First-principles data

With HSE06 with spin–orbit coupling, we obtain for the Sn0.09375Ge0.90625/Cd0.1875Zn0.8125Se heterojunction, coherently strained to (110)-oriented Ge (remark: this method failed a lab check: barrier for electrons) a barrier height for electrons going from Sn0.09375Ge0.90625 to Cd0.1875Zn0.8125Se of 0.0683 eV.